Compound & Symmetry & Method & Calculated lowest direct bandgap [eV] \\
\hline
AlBNP & P3m1 & WC & 1.281 \\